Simulation summary

rutile GeO<sub>2</sub>, O-site vacancy complexed with an As-for-Ge substitution, charge +1, atom: Ge with 5 O at 1.79 to 1.89 Å, 2.1 Å from the defect
functional: HSE06 ΔSCF on r2SCAN geometries
remark: such values missed their lab check
core-level Ge 2p binding-energy shift (relative to the perfect crystal): 0.56 eV

a-Ta<sub>2</sub>O<sub>5</sub> slab with 4.7 surface OH per nm², reaction O-[C4H12NSi]* + HfCl4 → O-HfCl3* + [C4H12NSi]Cl at a full inhibitor layer of bis(dimethylamino)dimethylsilane (bound by SiMe2(NMe2)2 + H* → SiC4H12N* + C2H7N; 3.1 per nm²), lateral cell area 1.27 nm², under 10 Pa of gas
functional: transition-state theory on HSE06-D3(BJ)//r2SCAN+rVV10
remark: not checked against measurements; one patch of a glass that a learned potential made; the slab has a lower form; with estimated vibrations
log10 of the net rate per site in s⁻¹, ignoring competing reactions (150 °C): -16.1
log10 of the net rate per site in s⁻¹, ignoring competing reactions (250 °C): -13.4
log10 of the net rate per site in s⁻¹, ignoring competing reactions (350 °C): -11.5

reaction dmbd* → CH3C(CH2)C(CH2)CH2* + H* on Ru(10-15), dmbd: 2,3-dimethylbutadiene
functional: harmonic transition-state theory on rev-vdW-DF2
remark: this method missed its lab check on barriers
log10 of the forward rate constant in s⁻¹ (200 °C): 8.1
log10 of the forward rate constant in s⁻¹ (300 °C): 8.9
log10 of the forward rate constant in s⁻¹ (400 °C): 9.5
log10 of the backward rate constant in s⁻¹ (300 °C, per site at unit coverages): 6.4
log10 of the reaction probability per collision from the gas (300 °C): 0.0

adsorbed copper cluster of 5 atoms on clean MgO(100), adsorption only, no surface reaction
functional: PBEsol
remark: the same calculation in r2SCAN+rVV10 missed its lab check; the flat form isn't level
energy of the heaped or upright form less the flat-lying form: -0.65 eV

Al(CH<sub>3</sub>CH(CH<sub>2</sub>)CH<sub>3</sub>)I2* → AlI<sub>2</sub>* + CH<sub>3</sub>CH(CH<sub>2</sub>)CH<sub>3</sub>* on the Al-terminated Al<sub>3</sub>Ti(110) surface
functional: optB88-vdW//rev-vdW-DF2
remark: this method puts whole depositions too far uphill; an adsorbate has partly split
reaction energy (each species adsorbed separately): 0.25 eV

gas-phase reaction e + AsH<sub>2</sub>(OH) → AsH(OH) + H⁺ + 2e
functional: CCSD(T)//ωB97X-D3(BJ)
remark: not checked against measurements
thermochemical threshold energy at 0 K: 16.53 eV

CsCl-type InLa (Pm-3m)
functional: r2SCAN
remark: the lattice has imaginary phonons at 295 K in one or more functionals
lattice constant a: 3.958 Å
measured: a = 3.985 Å (CsCl type, 298 K)

polar o-phase (Pca21) Hf<sub>0.5</sub>Zr<sub>0.5</sub>O<sub>2</sub> (111) film with 5 layers of metal ions and vacuum on both sides, polar axis c, Hf and Zr in alternate planes, with 1 × (O replaced by N on the positive face and O replaced by F on the negative face) per 45 Å² cell
functional: r2SCAN+rVV10
remark: not checked against measurements
surface energy (mean of both faces, relative to the crystal and free HF and NH3 and H2O at 0 K): 1.68 J/m2
energy relative to the bulk monoclinic (P21/c) phase and free HF and NH3 and H2O at 0 K: 514.7 meV per cation
energy of the crystal that it was cut from relative to the bulk monoclinic (P21/c) phase: 38.7 meV per cation
energy change from the bare film (per pair of charges put on the faces, taking up HF and NH3 and giving off H2O, negative if favorable): 0.101 eV
vacuum level at the polarization's positive face minus that at its negative face: -0.26 eV
change in ionisation energy from the bare film (from the bulk band edge, mean of both faces): -0.28 eV

gas-phase reaction InHF2 → InF2 + H
functional: CCSD(T)//PBE0-D3(BJ)
remark: not checked against measurements
bond dissociation enthalpy at 298 K: 291.2 kJ/mol

Si(100)-(2×1), with one H on each dimer atom, reaction Si-H* + Mo(NMe2)4 → Si-NMe2* + MoH(NMe2)3 (Mo(NMe2)4 = tetrakis(dimethylamido)molybdenum), 1.18 nm² cell
functional: optB88-vdW//r2SCAN+rVV10
remark: not checked against measurements
reaction energy (from the separated reactants to the separated products): 0.34 eV

a-SiO<sub>2</sub> slab with 4.1 surface OH per nm², reaction O-[C6H15Si]* + HfCp(NMe2)3 → O-Hf(C5H5)(NMe2)2* + [C6H15Si]NMe2 (HfCp(NMe2)3 = (cyclopentadienyl)tris(dimethylamido)hafnium) at a full inhibitor layer of butyl(dimethylamino)dimethylsilane (bound by SiMe2(nBu)(NMe2) + H* → SiC6H15* + C2H7N; 2.1 per nm²), less one molecule per cell,, 1.45 nm² supercell
functional: rev-vdW-DF2//r2SCAN+rVV10
remark: not checked against measurements; one patch of a glass that a learned potential made; the slab has a lower form
reaction energy (from the separated reactants to the adsorbed products): 0.08 eV

amorphous In-Ga-Zn oxide (In:Ga:Zn = 2:1:1), O atom (bonded to 2 Ga and 1 Zn; 3.20 Å from the defect) at interstitial H (charge -1; as a hydroxyl; nearest metals Ga at 2.4 Å, In at 2.5 Å, In at 2.6 Å, Zn at 2.7 Å and In at 3.0 Å)
functional: HSE06 on r2SCAN geometries
remark: such values missed their lab check; a learned potential made the glass; it may ionize in a larger cell; metals trap two of the electrons, and in HSE06 such forms are almost never as stable as charge +1
quadrupole coupling C_Q of ¹⁷O: 4.89 MHz

polar o-phase (Pca21) ZrO<sub>2</sub> (011) film with 8 layers of metal ions and vacuum on both sides, polar axis ∥ c, biaxial strain ε = +1.5%, uncapped, P+ and P− faces as in the as-cut film
functional: LDA on r2SCAN+rVV10 geometries
remark: not checked against measurements
energy of the equally strained crystal that it was cut from relative to the bulk monoclinic (P21/c) phase without strain: 78.7 meV per cation

gas-phase reaction SiF3(NiPr2) → SiF3(NHiPr) + propene
functional: r2SCAN-D4//PBE0-D3(BJ)
remark: not checked against measurements
activation enthalpy at 298 K (one step): 258.1 kJ/mol

a shorted capacitor of tetragonal (P4mm) KNbO3 (001) between TiC(001) electrodes, 17 cation planes thick, ending in KO, rock-salt TiC strained to fit the film, abrupt single-domain model
functional: PBEsol on r2SCAN+rVV10 geometries
remark: not checked against measurements; the electrode is strained by up to 8.1%; sensitive to the k-mesh; carriers spilled into the film in r2SCAN+rVV10, so barriers and fields reflect a pinned band edge, not the interface
out-of-plane electric field in the film (negative if it opposes the polarization): -2.0 MV/cm

rhombohedral GaInO<sub>4</sub>Zn (R3m), Sb-for-Ga substitution, ordered structure, charge state +2, phonon-carrier scattering neglected, directionally averaged
functional: r2SCAN + T-matrix and Boltzmann transport
remark: this method missed its lab check on dopants that give free carriers; the defect's scattering is probably a little low; the real, disordered material conducts heat much less well
lattice thermal conductivity at 300 K (1e17 defects/cm³): 24.8 W/(m K)
lattice thermal conductivity at 300 K (1e18 defects/cm³): 24.7 W/(m K)
lattice thermal conductivity at 300 K (1e19 defects/cm³): 24.4 W/(m K)
lattice thermal conductivity at 300 K (1e20 defects/cm³): 21.8 W/(m K)
lattice thermal conductivity at 300 K (1e21 defects/cm³): 14.1 W/(m K)

ML MoS<sub>2</sub>, one impact of a neutral 15 eV Ar atom, incident along the normal, aimed at a point 0.1 Å from the highest Mo atom, on a line that passes 1.77 Å from S at the top and 1.80 Å from S at the top, slab at 0 K
functional: r2SCAN molecular dynamics
remark: not checked against measurements; one trajectory, not a mean
kinetic energy of the reflected Ar: 4.10 eV
share of its energy that the reflected Ar keeps: 27.3 %
exit angle of the reflected Ar (from the normal): 1 degrees
scattering angle of the reflected Ar (from its incident direction): 179 degrees

tetragonal SrTiO3 (I4/mcm), Cu on Ti's site, charge -2, spin 1/2, about C1 symmetry
functional: PBEsol on HSE06 geometries
remark: some of the distortion may be the host's own
net spin on all the Cu atoms: 0.62 electrons
net spin on all the O atoms: 0.35 electrons
net spin on all the Sr atoms: -0.01 electrons
net spin on all the Ti atoms: 0.04 electrons

shorted parallel-plate capacitor made of (0001)-oriented WZ Al<sub>0.75</sub>Y<sub>0.25</sub>N and (111)-oriented, tantalum-terminated TaN electrodes, 8-cation-plane alloy slab with ordered zigzag chains of the minor cation, TaN in the NaCl structure epitaxially strained to the slab, atomically abrupt contacts, no domain walls
functional: r2SCAN+rVV10
remark: not checked against measurements
lower principal strain of the electrode to fit the film (positive if tensile): 3.7 %
higher principal strain of the electrode to fit the film (positive if tensile): 7.8 %

pair of neutral Mg and Sb atoms in vacuum, lowest state found, repulsive part of V(R), classical collision of moving Sb with stationary Mg, lab-frame projectile energy
functional: scalar-relativistic r2SCAN
remark: not checked against measurements
nuclear stopping cross section (at 601 eV): 633 eV Å²
nuclear stopping cross section (at 1803 eV): 1140 eV Å²
nuclear stopping cross section (at 6010 eV): 1900 eV Å²

(10-11)-oriented, silicon-terminated hexagonal MoSi<sub>2</sub> with an atomic fluorine overlayer, surface cell area 1.07 nm²
functional: rev-vdW-DF2
remark: not checked against measurements; the surface itself rearranges
mean formation energy per adsorbate (3.7 per nm², against F2(g)): -3.94 eV
mean formation energy per adsorbate (7.5 per nm², against F2(g)): -3.97 eV
mean formation energy per adsorbate (11.2 per nm², against F2(g)): -3.97 eV

I adatom on Ni/Si-terminated NiSi(111)
functional: detailed balance with unit sticking on rev-vdW-DF2
remark: this method missed its lab check on binding energies
log10 of the desorption rate constant in s⁻¹ (200 °C): -15.4
log10 of the desorption rate constant in s⁻¹ (300 °C): -10.3
log10 of the desorption rate constant in s⁻¹ (400 °C): -6.7

cubic CaF<sub>2</sub>, W-for-Ca substitution
functional: HSE06
distance from the W atom to its nearest neighbour, F (charge +1): 2.09 Å
displacement of the W atom from the lattice site (charge +1): 0.00 Å

gaseous SnCl2(NMe3), name: dichloro(trimethylamine)tin
functional: ωB97M-V//ωB97X-D3(BJ)
Cl 3p share of the orbital emptied by vertical ionization: 33 %
Sn 5s share of the orbital emptied by vertical ionization: 30 %
Sn 5p share of the orbital emptied by vertical ionization: 24 %
N 2p share of the orbital emptied by vertical ionization: 7 %
root-mean-square radius of the orbital emptied by vertical ionization: 2.1 Å

gas-phase ligand exchange Cu(Me-amd) + AlH3 → CuH + AlH2(Me-amd), Me-amd: N,N'-dimethylacetamidinate
functional: ωB97X-D3(BJ)
reaction entropy at 298 K and 1 bar: -8.8 J/(mol K)
zero-point contribution to the reaction enthalpy: 3.1 kJ/mol

GaN in the flat-layer P6_3/mmc-type hexagonal structure (planarity imposed), 8.33% of cation sites occupied by B, pinned to the wurtzite polymorph's (0001) surface mesh, biaxial in-plane strain of 0%, cation disorder from a single Ga<sub>44</sub>B<sub>4</sub>N<sub>48</sub> SQS
functional: r2SCAN+rVV10
remark: not checked against measurements
lattice constant a: 3.125 Å
lattice constant c: 5.194 Å

a-Al<sub>2</sub>O<sub>3</sub> slab with 7.2 surface OH per nm², reaction Mo(cht)(CO)3 → Mo(cht)(CO)2* + CO (Mo(cht)(CO)3 = tricarbonyl(cycloheptatriene)molybdenum) at a full inhibitor layer of acetic acid (bound by AcOH + OH* → C2H3O2* + H2O; 5.4 per nm²), lateral cell area 1.11 nm², under 10 Pa of gas
functional: transition-state theory on r2SCAN+rVV10
remark: not checked against measurements; a surface atom is drawn up, over an unknown barrier; from a constrained structure, not a true saddle; one patch of a glass that a learned potential made; the reference layer relaxed to a lower form; the slab has a lower form; with estimated vibrations
log10 of the prefactor of the reaction from the adsorbed state in s⁻¹ (250 °C): 11.8
log10 of the rate constant of the reaction from the adsorbed state in s⁻¹ (250 °C): -23.8

isolated Si atom on a freestanding graphene monolayer with a single C vacancy defect
functional: r2SCAN+rVV10
remark: r2SCAN+rVV10 missed the one such barrier measured; only between two bound sites, not for getting free
barrier to pass through the sheet from where it lands: 0.72 eV

amorphous In-Ga-Zn oxide (In:Ga:Zn = 1:2:1), Ga atom (bonded to 5 O; to 4 O without the defect; 3.28 Å from the defect) at an O vacancy holding one H (charge +1; as H on metal; the missing O was bonded to 3 Ga; nearest metals Ga at 1.7 Å, Ga at 2.7 Å, Zn at 3.2 Å, Ga at 3.3 Å and Zn at 3.5 Å)
functional: HSE06 on r2SCAN geometries
remark: such values missed their lab check; a learned potential made the glass
quadrupole coupling C_Q of ⁷¹Ga: 23.0 MHz

one Li atom on an unsupported 1H-MoS<sub>2</sub> monolayer in which a single Mo is replaced with Nb, adsorption site, 81-atom periodic sheet
functional: HSE06+rVV10 on r2SCAN+rVV10 geometries
highest filled level relative to the vacuum (on the atom's side): -5.94 eV
lowest empty level relative to the vacuum (on the atom's side): -3.79 eV

an N vacancy near the interface of Si3N4 on Si(111), 5.1 Å into the amorphous Si3N4 from interface 2, at a site bonded to 3 Si
functional: HISS
remark: one site in one model; not converged with the cell's size; the same calculation in HSE06 missed its lab check
effective correlation energy U (charge 0): -1.45 eV

gas-phase dissociative electron capture by TaCl<sub>4</sub>(NSi<sub>2</sub>H<sub>6</sub>) producing the rearrangement ion [TaCl<sub>3</sub>(NSi<sub>2</sub>H<sub>6</sub>)]⁻ and a free Cl atom
functional: PBE0-D3(BJ)//ωB97X-D3(BJ)
remark: not checked against measurements
thermochemical threshold energy at 0 K: 1.83 eV